Crystal  Symmetry  Method  Remark  Result  experiment
La2NiPt3Sn4  P-4m2  r2SCAN meta-GGA  -  mass per unit volume 10.4 g cm⁻³  -
Cs2Sc2HfS6  C2/m  r2SCAN+rVV10  -  mh* (∥ a) 0.47 m_e; effective mass of holes in the b direction 0.49 m_e; hole effective mass perpendicular to the ab plane 44 m_e  -
Na3AmBr6  R3  r2SCAN+rVV10  -  calculated direct band gap 0.63 eV; calculated energy gap including spin-orbit interaction 0.37 eV  -
Sr3La2Pt4Zn2  P-3m1  r2SCAN+rVV10  -  average QTAIM charge of Sr 1.38 e; average QTAIM charge of La 1.08 e; average QTAIM charge of Pt -1.61 e; average QTAIM charge of Zn 0.07 e  -
C14H14CdCl2N2O4  P-1  r2SCAN+rVV10 shifted to the HSE06 gap  -  principal refractive index at 589 nm (27° from b) 1.59; RI at 589 nm (vibration direction 21° from a) 1.89; principal refractive index at 589 nm (axis inclined 25° to c) 2.07  -
Ra2IBrF2  P4mm  r2SCAN+rVV10  -  calculated bandgap energy 5.0 eV  -
BaCu3InS4  Ama2  r2SCAN shifted to the HSE06 gap  -  long-wavelength limit of the optical refractive index n∞ 2.56; high-frequency dielectric constant 6.54; optical constant n at 589 nm 2.84; long-wavelength Δn 0.015; birefringence Δn at 589 nm 0.141; E_onset (direct absorption, α = 1/μm) 2.14 eV  -
AgAlP2S6  C2  r2SCAN+rVV10  -  elastic stiffness C46 -1.2 GPa  -
PbMnCr2O8  C2/m  r2SCAN+U  -  heat of formation -1.8 eV per atom  -
C15H13NO5S  P-1  r2SCAN+rVV10  -  average Bader volume of C 10.1 Å^3; average Bader volume of H 5.9 Å^3; average Bader volume of O 16.8 Å^3; average Bader volume of N 7.1 Å^3; average Bader volume of S 15.7 Å^3  -
La3PtGe3  C2/m  r2SCAN meta-GGA  -  net μ_spin (SOC) 0.87 μB per formula unit  -
BaAgZr2F11  I41/a  r2SCAN shifted to the HSE06 gap  -  RI at 589 nm (polarization ⊥ c) 1.60; refractive index n in the crystallographic c direction at λ = 589 nm 1.62  -
Bi2MnTe4 (manganese bismuth telluride)  C2/m  r2SCAN+rVV10 shifted to the HSE06 gap  -  calculated absorption onset energy minus bandgap 0.10 eV; E_onset (direct absorption, α = 10/μm) 1.59 eV; direct absorption coefficient at 589 nm 43 per μm; ideal solar cell efficiency η (thickness L = 0.5 μm, direct absorption) 30.5 %  -
CaNi4Ge2  P42/mnm  r2SCAN meta-GGA  -  heat of formation -0.4 eV per atom  -
BaIr6Al12  R-3m  r2SCAN meta-GGA  -  imaginary dielectric function ε2 (interband only) at 0.5 eV 55; imaginary dielectric function ε2 (interband only) at 0.75 eV 37; imaginary dielectric function ε2 (interband only) at 1 eV 29; imaginary dielectric function ε2 (interband only) at 1.25 eV 17; imaginary dielectric function ε2 (interband only) at 1.5 eV 11; imaginary dielectric function ε2 (interband only) at 2 eV 11  -
Sr2RhAu3Ge4  P-4m2  r2SCAN meta-GGA  -  average QTAIM charge of Sr 1.44 e; average QTAIM charge of Rh -0.57 e; average QTAIM charge of Au -0.91 e; average QTAIM charge of Ge 0.10 e  -
TiVS3  R-3  r2SCAN meta-GGA  -  elastic stiffness C15 4.9 GPa  -
KPF6  Fm-3m  r2SCAN meta-GGA  -  heat of formation -3.0 eV per atom  KPF6 (phase not stated): formation enthalpy -2350.6 kJ/mol
Mg3Rh2Pt  P4/mmm  r2SCAN meta-GGA  -  average QTAIM charge of Mg 1.60 e; average QTAIM charge of Rh -1.58 e; average QTAIM charge of Pt -1.63 e  -
BaScTe2F  P4/mmm  r2SCAN+rVV10  -  density-of-states mass of conduction electrons 0.45 m_e; electron effective density of states (Nc) at 300 K 7.7e+18 per cm³; energy separation between the two lowest conduction bands 0.64 eV; hole effective mass mp* 0.34 m_e; hole DOS effective mass 0.36 m_e; effective valence band density of states (300 K) 5.4e+18 per cm³  -
Pt2CuAu8  C2/m  r2SCAN meta-GGA  -  perceptual lightness L* 81; CIELAB a* (+ red, − green) 0.00; CIELAB yellow-blue coordinate b* 5; C* value in CIELAB color space 5  -
Rb2KInBr4  P2/m  r2SCAN+rVV10  -  electron effective mass along the b axis 0.41 m_e; effective electron mass at 13° to the ab-plane normal 0.62 m_e; electron effective mass at 13° from the a axis 1.5 m_e  -
Hf3Mo2Zn  Cmmm  r2SCAN meta-GGA  -  imaginary dielectric function ε2 (interband only) at 3 eV 21; imaginary dielectric function ε2 (interband only) at 5 eV 11  -
Ti2Ta2Co  I4/mmm  r2SCAN meta-GGA  -  Ti-3d N(EF) per eV per Ti atom 0.91; Ta-5d N(EF) per eV per Ta atom 1.16; Co-3d N(EF) per eV per Co atom 0.28  -
K2TbNpO6  Fm-3m  r2SCAN shifted to the HSE06 gap  4f levels left out  long-wavelength limit of the optical refractive index n∞ 2.01; high-frequency dielectric constant 4.05; optical constant n at 589 nm 2.09; νd 18; E_onset (direct absorption, α = 1/μm) 3.95 eV; calculated absorption onset energy minus bandgap 0.84 eV  -
GdRh4B4  P4_2/nmc  r2SCAN meta-GGA  -  ρλ figure of merit along the worst transport axis 18.7 ×10⁻¹⁶ Ω m²  -
Sr3La2CoFe4O15  R-3m  r2SCAN+U  -  K0 174 GPa  -
PbIr2O6  P-31m  r2SCAN meta-GGA  -  Drude plasma energy ħΩ_p 2.03 eV; √⟨v_F²⟩ 2.49 ×10⁵ m/s; ρλ 33.1 ×10⁻¹⁶ Ω m²; ωp,min 1.85 eV; Drude plasma energy (maximum over directions) 2.11 eV; ρλ product along the best axis 29.7 ×10⁻¹⁶ Ω m²  -
LaNi4Sb2  P4_2/mnm  r2SCAN meta-GGA  -  spectral width of the indefinite-permittivity range 0.00 eV; mean ε2 over 800–2500 nm (interband only, no Drude term) 32  -
CeIrH3  Cmcm  r2SCAN meta-GGA  -  imaginary dielectric function ε2 (interband only) at 3 eV 9.6; imaginary dielectric function ε2 (interband only) at 5 eV 5.9  -
C16H13N3O5S  P-1  r2SCAN+rVV10  -  electron effective mass at 13° from the a axis 4.1 m_e; electron effective mass at 18° from the normal to the ac plane 9.6 m_e  -
Cs2CeI6  Fm-3m  r2SCAN+rVV10  -  iodine 5p band centre (filled states only, valence band top at zero) -1.28 eV  -